At the HISS level, C interstitial near SiO<sub>2</sub> on polar-face 4H-SiC (0.5 Å deep in the 4H-SiC from interface 1, Si face (0001) in contact with SiO<sub>2</sub>, bonds to 2 C + 1 Si in charge state +2, to 1 C + 3 Si in charge state -2) (remark: one site in one model; one charge is only metastable; a lower state of another sort isn't counted; its depth differs with its charge; the same calculation in HSE06 missed its lab check) shows a (-1/-2) charge transition level above the VBM of 4H-SiC of 3.78 eV.